AsP3Se2Te4 in Cm, No. 8 by RPA@r2SCAN (remark: doubtful: the cell and its end members may not have kept one structure) → energy of mixing ΔE_mix (reference states: Te2As2Se and Te2P2Se, both in space group R-3m) -10.70 meV per atom
AgPd4 in R-3m, No. 166 by HISS → calculated band gap Eg 0.00 eV
AlFe2La in R-3m, No. 166 by HSE06 hybrid DFT (remark: doubtful) → shear modulus (VRH average) 30.66 GPa, VRH Young's modulus 78.63 GPa, C11 143.0 GPa, C12 33.43 GPa, C13 28.33 GPa, C33 89.45 GPa
La2PtAgZn4 in Amm2 by r2SCAN meta-GGA → average DOS within approximately ±0.2 eV of the Fermi level 0.510 states/eV per atom
MgPb2S3 in P3m1 by CAM-B3LYP (remark: without LO-TO splitting) → highest optical phonon frequency at Γ 379 cm⁻¹
BeCd4MgSe2Te4 in C2, No. 5, +1% [010] uniaxial strain by GLLB-SC → calculated smallest direct gap 1.756 eV
chalcopyrite zinc tin phosphide, biaxially strained by +0.8% in the (100) plane by DFT (PBEsol) → calculated band gap Eg 0.70 eV; vs lab value: unstrained ZnSnP2 (I-42d): band gap = 1.45 eV (298 K)
Sb2O3 (antimony trioxide) in P21/c, No. 14 by DD-RSH-CAM → calculated smallest direct gap 4.084 eV; vs lab value: Sb2O3 (orthorhombic, Pccn): optical gap = 3.3 eV
As2O3 in P31c, at 7.5 GPa by BLYP → calculated smallest direct gap 2.555 eV; vs lab value: As2O3 (monoclinic, P21/c) at ambient pressure: band gap = 4.0 eV
Br6KSn2Tl in R3, No. 146 by PBEsol+SOC (remark: doubtful: it includes the strain energy of another functional's geometry) → enthalpy of formation -1.09 eV/atom
InNaO4Sn in I-4, No. 82 by DFT (PBEsol) → lowest q = 0 optical phonon frequency ν_opt (minus sign if imaginary) 129.1 cm⁻¹, average high-frequency dielectric constant 3.373, directionally averaged long-wavelength refractive index 1.837, Δn (ne − no) 0.072
TaGaF6 in Fm-3m by r2SCAN+SOC (remark: doubtful) → electron band mass 3.98 m0
Cu3PSe4 (copper selenophosphate) in P-43m, No. 215 by HSE03 → shear modulus (VRH average) 25.41 GPa, VRH Young's modulus 67.31 GPa, C11 85.27 GPa, C12 53.38 GPa, C44 34.72 GPa, Poisson's ratio from the Hill-averaged bulk and shear moduli 0.325
orthorhombic copper germanium selenide by DFT-LDA → enthalpy of formation -0.23 eV/atom; vs lab value: formation enthalpy = -173.9 kJ/mol (298 K, EMF)
NbSi2C3 in I-4m2 by r2SCAN meta-GGA → volume 11.7 Å^3/atom
Mo2Si3Ti in Amm2, No. 38, +1.5% [010] uniaxial strain by rev-vdW-DF2 → volume 14.4 Å^3/atom